Simulation summary

compound & space group & system & theory & remark & result \\
\hline
surface reaction CH$_{3}$CH(CH$_{3}$)OH_ads → CH$_{3}$CH(CH$_{3}$)O_ads + H_ads on Rh(111) with 3.0 × 10¹⁴ cm⁻² of preadsorbed CH$_{2}$CHCH$_{2}$ & - & 1.01 nm² cell & harmonic transition-state theory on rev-vdW-DF2 & this method missed its lab check on clean surfaces' barriers; may be too fast, as any rise to the separated fragments isn't counted & log10 of the forward rate constant in s⁻¹ (200 °C) 6.1; log10 of the forward rate constant in s⁻¹ (300 °C) 7.1; log10 of the forward rate constant in s⁻¹ (400 °C) 7.8 \\
bilayer of GaSe-type Ga2SSe (S-Ga-Ga-Se from the bottom) on H-MoTe2 in AbA BaaB stacking & - & sites lettered from the bottom, anions in capitals, strained to a common lattice & DFT-LDA & not checked against measurements & calculated band gap 1.08 eV \\
Si & Fd$\bar{3}$m & ordered substitutional alloy with Ge occupying 1/16 of the Si sites, neutral Si15Ge cell of symmetry F-43m & r2SCAN meta-GGA & good to about 1 Å³ & volume change per Ge atom (from the pure host) 2.3 Å³ \\
saddle-point configuration for an inward O hop at the Cu(111) surface & - & the most weakly bound atom of an adsorbed layer of 5.9 O atoms/nm² (3 per cell), with the others left on the surface, between its most stable site on the surface and that up to 2.15 Å deep & rev-vdW-DF2 & the saddle leads to a state with another adatom moved & largest displacement of a host atom (in the cell, from all its O atoms together) 1.57 Å; strain energy of the host lattice (in the cell, from all its O atoms together) 1.98 eV \\
α-AlF3(01-12) at its sixfold site & - & reaction Al(OH)3* → Al vacancy + Al(OH)3(g) at a top Al atom (originally bonded to 6 F), 1.92 nm² cell & r2SCAN+rVV10 & not checked against measurements; a state may be metastable & desorption energy of the etch product 6.83 eV \\
diffusive transport of iridium along the Rh(111)/TiN(111) coincidence interface (TiN terminated by Ti) & - & matched at 16:13 surface cells, rotated by 13.9°, TiN strained by -0.4% and -0.4% & r2SCAN meta-GGA & this method missed its lab check; an idealized interface; metastable, as the host can rebuild around the defect & energy of the pair of substitutional Ir and a vacancy on Rh sites above the most stable state of Ir there 1.40 eV \\
isolated Mg adatom at the B-type step (triangular microfacet) on Ti(0001) & - & - & transition-state theory on PBEsol & the same calculation in r2SCAN+rVV10 missed its lab check on barriers; only a scale, as the barrier is under 3 kT & rate per path of hopping on the terrace (25 °C) 1.6e+11 s⁻¹; rate per path of hopping on the terrace (100 °C) 2.8e+11 s⁻¹; rate per path of hopping on the terrace (250 °C) 5.4e+11 s⁻¹; rate per path of hopping on the terrace (400 °C) 7.7e+11 s⁻¹ \\
a-Hf$_{0.5}$Zr$_{0.5}$O$_{2}$-coated a-SiO$_{2}$ & - & O atom (bonded to 1 H at 0.96 Å, 1 Si at 1.68 Å and 1 Hf at 2.24 Å; bonded to the added H; 1.6 Å into the amorphous SiO2 from the interface) at interstitial H (charge +1; 2.0 Å into the amorphous SiO2 from the interface) in a stack & PBEsol ΔSCF on HSE06 geometries & atoms' shifts narrowly missed their lab check; one small model of the interface; not converged with the cell's size & core-level O 1s binding-energy shift (relative to the same atom without the defect) 3.39 eV; initial-state part of the O 1s shift (relative to the same atom without the defect) 2.55 eV \\
ScAl & Pm$\bar{3}$m & He bound to the Al vacancy, He next to 8 Sc and 6 Al, including the vacancy's formation, He taken from He gas, removed Al referred to the pure element & r2SCAN meta-GGA & not checked against measurements & solution energy (without zero-point energy) 2.95 eV; solution energy (with zero-point energy) 3.00 eV \\
h-BN & P6$_{3}$/mmc & boron–aluminum complex (B$_{N}$–Al$_{B}$), at the measured lattice, charge +2 & r2SCAN meta-GGA & such values missed their lab check, which had only other elements & initial-state B 1s binding-energy shift from the perfect crystal (one atom 3.1 Å from the defect's centre) 2.19 eV; initial-state B 1s binding-energy shift from the perfect crystal (one atom 3.5 Å from the defect's centre) 2.16 eV; initial-state B 1s binding-energy shift from the perfect crystal (one atom 3.6 Å from the defect's centre) 2.15 eV \\
fluorosilicate glass (SiOF) with 7% F (modelled as Si36F8O68) & - & one Kr atom, at one cell's bottleneck, in a ring of 10 Si and 10 O atoms, centred 1.65 Å from the nearest atom of the undisturbed glass, closest contact Kr to F 2.71 Å, at the transition state & r2SCAN+rVV10 & the glass is a bond-switching model & Bader charge of Kr 0.03 e; largest displacement of an atom of the glass 1.09 Å; strain energy of the glass 0.75 eV \\
ZnBr$_{2}$/ZrS$_{2}$ bilayer with CdI$_{2}$-type ZnBr$_{2}$ over ZrS$_{2}$, antiparallel, in AbC BaC stacking & - & sites lettered from the bottom, anions in capitals, strained to a common lattice & DFT-LDA & not checked against measurements & valence band maximum relative to the vacuum above -6.446 eV; conduction band minimum relative to the vacuum above -5.452 eV \\
N2 adsorbed on Ge(100)-(2×1), with one Cl on each dimer atom & - & coverage 0.78 per nm², intact & r2SCAN+rVV10 & - & shortest nonbonded distance from adsorbate N to surface Cl 3.51 Å; largest change in N-N bond length on adsorption 0.001 Å \\
PtSi & Pnma & MnP-type structure, axes b < a < c, in shear on (101) along [010], other stresses relaxed & r2SCAN meta-GGA & this method missed its lab check; in r2SCAN the structure is unstable, or nearly so, even before it's strained; earlier instabilities weren't tested & ideal shear strength (first peak of the true stress) 6.51 GPa \\
P4mm PbTiO$_{3}$(001) ferroelectric capacitor with RuO$_{2}$-terminated SrRuO$_{3}$(001) top and bottom electrodes in short circuit & - & 17 cation planes thick, ending in PbO, cubic perovskite SrRuO3 strained to fit the film, abrupt single-domain model, with Ca in place of all the outermost cations at its top interface & RPBE on r2SCAN+rVV10 geometries & not checked against measurements; sensitive to spin; a band edge is near the Fermi level in r2SCAN+rVV10, so carriers may spill into the film & difference between the polarities in the two interfaces' mean electron barrier (polarized up minus down) -0.13 eV \\
Ta(110) (clean surface) & - & ordered monolayer of the amine C8H19N (R-NH2 → RNH2*, R = octyl), 5.21 molecules per nm², 2 per cell & r2SCAN+rVV10 on rev-vdW-DF2 geometries & this kind of calculation missed its lab check; such changes were mostly too negative & change in work function on coating -3.25 eV \\
complex of hydrogen with germanium-site nitrogen close to where GeO$_{2}$ meets (001)-oriented Ge & - & 4.0 Å into the Ge from interface 1 & HSE06 hybrid DFT & one site in one model; this method missed its lab check & transition level above valence band of Ge (0/-2) 0.56 eV \\
glassy In$_{2}$O$_{3}$ & - & In atom (bonded to 6 O; 3.45 Å from the defect) at interstitial H (charge -1; as H on metal; nearest metals In at 1.7 Å, In at 3.1 Å, In at 3.1 Å, In at 3.2 Å and In at 3.5 Å) & HSE06 on r2SCAN geometries & such values missed their lab check, which had only other elements; a learned potential made the glass; usually not the lowest form at this charge; includes a lasting rearrangement of the glass; the sign means little, as η is near 1 & quadrupole coupling C_Q of ¹¹⁵In 133 MHz \\
zinc-blende GaAs & F-43m & O on As's site next to interstitial H, net spin 0 μB at charge +2 and 1 μB at charge +1 & HISS & one charge is never the lowest (negative U) & mass-weighted displacement ΔQ between the charge states (+2/+1) 4.38 amu^½ Å; largest displacement of an atom between the charge states (+2/+1) 0.85 Å \\
adsorbate-free Co (0001) facet & - & surface Co atom (bonded to 9 Co, and to In of the adsorbate; level with the adsorbate-free surface's top heavy atom; one of 2 alike) beside reacted InCl3 (split into In (on Co) and 3 × Cl (on Co)), coverage 1.19 per nm² & PBEsol ΔSCF on r2SCAN+rVV10 geometries & its lab check passed, but had no case like this; its calibration, in a metal, may not carry over; other products may be lower; about the mean of a spin-split line & core-level Co 2p3/2 binding energy (from the Fermi level, calibrated to one measured line) 778.22 eV \\
Ga-Zn-O in the amorphous phase (Ga:Zn at. ratio 1:1) & - & O atom (bonded to 3 Ga; 3.87 Å from the defect) at interstitial H (charge -1; as a hydroxyl; nearest metals Zn at 2.5 Å, Ga at 2.5 Å, Zn at 2.5 Å, Ga at 2.6 Å and Ga at 3.0 Å) & r2SCAN meta-GGA & not checked against measurements; a learned potential made the glass; metals trap two of the electrons; includes a lasting rearrangement of the glass; without the cell's charged background, about 0.2 eV higher per unit of positive charge; with the core hole its sign may differ & initial-state O 1s binding-energy shift (relative to its element's mean in the defect-free film) 0.11 eV; initial-state O 1s binding-energy shift (relative to the same atom without the defect) -0.30 eV \\
amorphous In-Ga-Zn-O (In:Ga:Zn = 1:1:2) & - & O atom (bonded to 3 In; to 4 In without the defect; 3.74 Å from the defect) at interstitial H (charge +1; as a hydroxyl; nearest metals Ga at 2.4 Å, Zn at 2.5 Å, Ga at 2.7 Å, Zn at 2.8 Å and In at 2.9 Å) & LAK on r2SCAN geometries & such values missed their lab check; a learned potential made the glass & quadrupole coupling C_Q of ¹⁷O -3.43 MHz \\
the reaction SiH3Cl* → SiH2Cl* + H* on Si-terminated MnP-type RhSi(011) (axes b < a < c) precovered with 15.2 F per nm² & - & 1.58 nm² cell & r2SCAN+rVV10//rev-vdW-DF2 & the same calculation in rev-vdW-DF2 missed its lab check on clean surfaces' barriers; the layer has a lower arrangement that the search missed; the surface itself rearranges; counts from the reactant's rearranged layer; the top may be too high, as its layer is in a higher form than the reactant's; may include a further rebuilding of the surface; the layer is metastable; a lower path, on which other bonds change too, may exist; only an estimate, as no saddle converged; a reactant or product has no intact minimum & energy of the transition state relative to the gas-phase reactant 1.37 eV \\
diamond (C) & - & magnesium–boron complex (Mg$_{C}$–B$_{C}$), charge +1, spin 1, about C3v symmetry, nucleus: C with 3 C at 1.48 to 1.50 Å and 1 Mg at 1.92 Å, with the most spin, mean of 3 alike & HSE06 hybrid DFT & - & isotropic ¹³C hyperfine coupling a 38.5 MHz; axial ¹³C hyperfine coupling b (A∥ = a + 2b) 25.2 MHz; net spin on the atom (in its Voronoi cell) 0.417 electrons; net s spin on the atom (in its PAW sphere) 0.020 electrons; net p spin on the atom (in its PAW sphere) 0.272 electrons \\